First-principles data

| Crystal | Symmetry | Case | Method | Remark | Result |
|---|---|---|---|---|---|
| double perovskite FeCa₂SbO₆ | - | Mn dopant on a Fe site (MnFe), substituted fraction x = 1/4 | r2SCAN+rVV10 | not the ground state | calculated HOMO-LUMO energy gap ΔE_HL 0.515 eV |
| SnPb₂Se₃ | P2/m, No. 10 | - | PBEsol | - | calculated HOMO-LUMO energy gap ΔE_HL 0.000 eV |
| In4Ga4As3Sb5 | Pmm2 | S substituting for Sb (site 2 of 5), 1 in 10 | PBEsol | - | calculated HOMO-LUMO energy gap ΔE_HL 0.000 eV |
| Mo₃S₅Se | P3m1, No. 156 | As dopant on a S site (AsS) (site 2 of 5), substituted fraction x = 1/20 | SCAN | - | calculated HOMO-LUMO energy gap ΔE_HL 0.000 eV |
| Al₂Fe₃Si₃ | P1̄, No. 2 | Hf dopant on a Fe site (HfFe) (12-fold site), substituted fraction x = 1/12 | PBEsol | - | calculated HOMO-LUMO energy gap ΔE_HL 0.000 eV |
| SnGe₅Si₈ | Cm, No. 8 | neutral Sn-on-Ge antisite (SnGe) (next to 1 Ge, 1 Si and 2 Sn), calculated in a cell of 28 atoms | PBEsol | - | calculated HOMO-LUMO energy gap ΔE_HL 0.000 eV |
| Zn2TiO4 | P4322 | P substituting for O (next to 1 Ti and 3 Zn), 1 in 16 | DD-PBE0 | - | calculated HOMO-LUMO energy gap ΔE_HL 0.000 eV |
| Zn₂Cd₂Mg₃O₇ | Cm, No. 8 | Ni dopant on a Zn site (NiZn) (site 1 of 2), substituted fraction x = 1/6 | HSE06 | - | calculated HOMO-LUMO energy gap ΔE_HL 1.841 eV; net μ_spin per cell 2 Bohr magnetons; largest on-site spin moment 1.716 Bohr magnetons |
| ordered W₀.₇₅Mo₀.₂₅S₁.₂₅Te₀.₇₅ | Pm, No. 6 | N dopant on a S site (NS) (site 4 of 5), substituted fraction x = 1/10 | r2SCAN+D3(BJ) | - | calculated HOMO-LUMO energy gap ΔE_HL 0.000 eV |
| Cs2CuBrCl6 | I4/mmm | I substituting for Br, 1 in 4 | SCAN+rVV10 | doubtful | calculated HOMO-LUMO energy gap ΔE_HL 0.338 eV |
| Hg₅CdS₂Te₄ | P3m1, No. 156 | - | rSCAN | - | calculated HOMO-LUMO energy gap ΔE_HL 0.000 eV |
| GaRuF₆ | R3̄, No. 148 | neutral Cu in an interstitial position (Cuᵢ), calculated in a cell of 32 atoms | M06 | - | calculated HOMO-LUMO energy gap ΔE_HL 0.776 eV; net μ_spin per cell 3 Bohr magnetons; largest on-site spin moment 0.900 Bohr magnetons |
| MoMgN₂ | P6₃/mmc, No. 194 | Cu dopant on a Mo site (CuMo), substituted fraction x = 1/8 | HSE06 | doubtful: the moment doesn't fit the electron count, so bands are partly filled on this k-mesh | calculated HOMO-LUMO energy gap ΔE_HL 0.000 eV; net μ_spin per cell 2.438 Bohr magnetons; largest on-site spin moment 0.398 Bohr magnetons |
| ZrInAgTe₃ | P1̄, No. 2 | - | LDA | - | calculated HOMO-LUMO energy gap ΔE_HL 0.000 eV |
| ordered In₀.₅Ga₀.₅P₀.₇₅As₀.₂₅ | R3m, No. 160 | neutral H in an interstitial position (Hᵢ), calculated in a cell of 48 atoms | r2SCAN | - | calculated HOMO-LUMO energy gap ΔE_HL 0.000 eV |
| C40 chromium disilicide | P6₂22, No. 180 | Te dopant on a Si site (TeSi), substituted fraction x = 1/18 | evGW0@r2SCAN | doubtful | calculated HOMO-LUMO energy gap ΔE_HL 0.159 eV |